formula, symmetry, case, observed, theory, remark, result
Ir4Cu3Pd, C222, -, -, hybrid DFT (HSE06), -, B0 263 GPa
cubic CoKRb₂H₆ (110), Fm-3m, film 8.8 angstroms in thickness, -, r2SCAN+rVV10, -, theoretical Eg (direct) 1.452 eV
tetragonal PdSrF₄, I4/mcm, "Pb substituting for Sr, 1 out of 4", -, DD-RSH-CAM, doubtful, theoretical widest DOS gap near the Fermi level EF 7.554 eV
monoclinic manganese disulphide, Pm, "neutral S vacancy defect (site 4 of 4), cell size N_atoms = 24", -, rVV10, -, density of states within about 0.4 eV of the Fermi energy 0.291 states/eV per atom; spin polarization near the Fermi level -2.82 %; net magnetic moment of the simulation cell (spin only) 1.892 μB; largest local spin magnetic moment μ_spin 2.766 μB
monoclinic Al₅Ga₂P₅As₂, Cm, "neutral As antisite on the Al site (site 2 of 5), cell size N_atoms = 28", -, hybrid DFT (HSE06), -, theoretical widest DOS gap near the Fermi level EF 0.631 eV; theoretical energy gap between occupied and unoccupied states 0.531 eV
trigonal Ga₂BP₃, P3m1, "neutral Ga vacancy defect (site 4 of 4), cell size N_atoms = 48", -, DFT (PBEsol), "doubtful: the moment doesn't fit the electron count, so bands are partly filled on this k-mesh", net magnetic moment of the simulation cell (spin only) 0.778 μB; largest local spin magnetic moment μ_spin 0.222 μB
B8 aluminium arsenide, -, "S substituting for As, x_S = 16.7%", -, DFT (r2SCAN), -, "length of lattice vector a 3.708 Å; c lattice constant 6.005 Å; doped-site bond distance d_avg, averaged over the 6 nearest neighbours 2.621 Å; relative change in mean atomic volume -0.999 %"
tetragonal MnFe₂GeN (100), I4/mcm, film 5.1 angstroms in thickness, -, DFT (r2SCAN), not the ground state, density of states within about 0.2 eV of the Fermi energy 0.544 states/eV per atom; spin polarization near the Fermi level -15.74 %; largest local spin magnetic moment μ_spin 3.383 μB
tetragonal CuIr₂Ti, P4/mmm, "Pd substituting for Cu, 1 out of 8", -, r2SCAN+rVV10, -, density of states within about 0.4 eV of the Fermi energy 0.686 states/eV per atom
Ruddlesden-Popper ZrBa₂O₄, I4/mmm, "Lu substituting for Ba, 1 out of 10", -, BLYP, doubtful: it includes the strain energy of another functional's geometry, substitution energy 1.49 eV
trigonal Cd₂KRbAs₂, P-3m1, "neutral Rb vacancy defect, relative to the pure elements, supercell of 24 atoms", -, DFT (LDA), doubtful: it includes the strain energy of another functional's geometry, formation energy 2.36 eV
triclinic ZnAs₂F₁₂, P-1, "freestanding sheet, number of layers: 2", -, r2SCAN+D3(BJ), -, energy of cleavage 0.20 J/m2
triclinic SiSTe, P-1, "Al substituting for Si, 1 out of 12", -, DD-PBE0, -, theoretical widest DOS gap near the Fermi level EF 1.425 eV; largest local spin magnetic moment μ_spin 0.230 μB
NiRb₂S₂, -, "slab model of the (010) surface, thickness: approx. 11 Å, indexing: ordered cell, substitution: Se for outermost S", -, SOGGA, -, electron work function 3.49 eV
tetragonal Zn₂Pd₉Hf, P4/mmm, "Ag substituting for Pd (site 2 of 4), 1 out of 36", -, hybrid DFT (HSE06), -, density of states within about 0.4 eV of the Fermi energy 0.564 states/eV per atom
Zn₂Ti₃O, -, "slab model of the (001) surface, thickness: approx. 8 Å, indexing: ordered cell, substitution: Hf for outermost Ti", -, DFT (PBEsol), -, density of states within about 0.2 eV of the Fermi energy 0.855 states/eV per atom; spin polarization near the Fermi level 0.38 %; largest local spin magnetic moment μ_spin 0.087 μB
ZrTeS4, C2/m, -, -, DFT (LDA), doubtful: it includes the strain energy of another functional's geometry, formation enthalpy -0.85 eV/atom
tetragonal Pd₃IrSc₄, P4/mmm, "neutral Pd antisite on the Sc site (next to 8 Pd and 6 Sc), cell size N_atoms = 32", -, hybrid DFT (HSE06), -, density of states within about 0.4 eV of the Fermi energy 0.439 states/eV per atom
monoclinic Ni₅FeMn₄, P2/m, -, -, DFT (PBEsol), -, density 8.997 g/cm3; mean distance to the closest neighbouring atom 2.415 Å; length of lattice vector a 4.250 Å; unit-cell parameter b 2.453 Å; c lattice constant 10.18 Å; conventional-cell β 98.08 °
trigonal Ga₄SrBaO₈, P-31m, "neutral Li interstitial, cell size N_atoms = 42", -, hybrid DFT (HSE06), -, theoretical widest DOS gap near the Fermi level EF 4.399 eV; theoretical energy gap between occupied and unoccupied states 0.000 eV
L12 uranium trialuminide, -, -, -, hybrid DFT (HSE06), not the ground state, density of states within about 0.4 eV of the Fermi energy 0.395 states/eV per atom; spin polarization near the Fermi level 14.19 %; largest local spin magnetic moment μ_spin 2.437 μB
L12 Cu₃Pd, Pm-3m, "Y substituting for Pd, 1 out of 8", -, TM, doubtful: it includes the strain energy of another functional's geometry, substitution energy 0.94 eV
tetragonal Au₂Ta₃, I4/mmm, -, -, r2SCAN+SOC, -, density of states within about 0.4 eV of the Fermi energy 0.571 states/eV per atom
tetragonal nickel orthogermanate, I4₁/amd, -, "Ni2GeO4 (spinel, Fd-3m): ordered moment = 2.2 μB (for Ni, neutron diffraction)", r2SCANh, -, theoretical widest DOS gap near the Fermi level EF 3.303 eV; theoretical energy gap between occupied and unoccupied states 3.303 eV; largest local spin magnetic moment μ_spin 1.703 μB